DFT results

InSe, sheet, -1.5% biaxial strain in its plane / PW91 / conduction band minimum below the vacuum level 4.13 eV
WSe2, isolated sheet, +2% biaxial strain in its plane / PBE / conduction band minimum below the vacuum level 3.82 eV
ordered MoS1.5Se0.5, isolated sheet / PBE (remark: doubtful) / conduction band minimum below the vacuum level 3.94 eV
MoSTe, isolated sheet, +2% uniaxial strain along a shortest lattice vector / PBE (remark: doubtful) / conduction band minimum below the vacuum level 4.94 eV
GaS, isolated sheet / PBE / conduction band minimum below the vacuum level 3.54 eV
In3Se2S, isolated sheet, +1% biaxial strain in its plane / PBEsol (remark: doubtful) / conduction band minimum below the vacuum level 4.60 eV
Hf3S5Se, isolated sheet / SCAN / conduction band minimum below the vacuum level 5.10 eV
ordered SnSe0.5S1.5, isolated sheet, +3% biaxial strain in its plane / r2SCAN / conduction band minimum below the vacuum level 5.46 eV
ZrSSe, isolated sheet, +3% biaxial strain in its plane / HSE06@PBE (remark: doubtful) / conduction band minimum below the vacuum level 4.46 eV
PbS, sheet / HSE06@PBE / conduction band minimum below the vacuum level 2.56 eV
Bi2SeTe2, isolated sheet / BLYP / conduction band minimum below the vacuum level 4.52 eV
ordered AlSe0.5S0.5, isolated sheet, +3% biaxial strain in its plane / revPBE / conduction band minimum below the vacuum level 3.69 eV
SnP2S6, isolated sheet, +2% biaxial strain in its plane / PBE / conduction band minimum below the vacuum level 5.12 eV
InS, sheet / PBE+D2 / conduction band minimum below the vacuum level 4.66 eV
SnBiSbSe4, isolated sheet / PBE (remark: doubtful) / conduction band minimum below the vacuum level 5.05 eV
WSSe, isolated sheet / PBE (remark: doubtful) / conduction band minimum below the vacuum level 4.07 eV
SiP, isolated sheet / PBEsol / conduction band minimum below the vacuum level 3.98 eV
BiSbSe3, sheet / PBEsol / conduction band minimum below the vacuum level 5.16 eV
Bi3SbS6, isolated sheet / LDA (remark: doubtful) / conduction band minimum below the vacuum level 5.52 eV
ordered W0.25Mo0.75S0.25Se1.75, isolated sheet / WC (remark: doubtful) / conduction band minimum below the vacuum level 4.01 eV
ZnSnO2, isolated sheet / PBE (remark: doubtful) / conduction band minimum below the vacuum level 2.15 eV
BiSbTe3, isolated sheet / PBE / conduction band minimum below the vacuum level 4.29 eV
HfPtS2Se2, isolated sheet / PBE0@PBE (remark: doubtful) / conduction band minimum below the vacuum level 4.69 eV
GaN, isolated sheet / HSE06@PBE / conduction band minimum below the vacuum level 2.63 eV